rhombohedral Na3HgF6 (space group R3), at 4 GPa
functional: DFT (PBEsol)
remark: without LO-TO splitting
maximum zone-center phonon frequency (no LO-TO splitting): 430 cm-1

orthorhombic Sn2CN4 (space group Aea2)
functional: DFT (r2SCAN)
remark: without LO-TO splitting
maximum zone-center phonon frequency (no LO-TO splitting): 2182 cm-1

tetragonal AuF (gold monofluoride) (space group I4/mmm)
functional: DFT (LDA)
remark: without LO-TO splitting
maximum zone-center phonon frequency (no LO-TO splitting): 268 cm-1

monoclinic Mg2CdN2 (space group C2/m), using the Mg2ZnN2 cell parameters
functional: SevenNet-l3i5 (machine-learned potential)
remark: without LO-TO splitting
maximum zone-center phonon frequency (no LO-TO splitting): 676 cm-1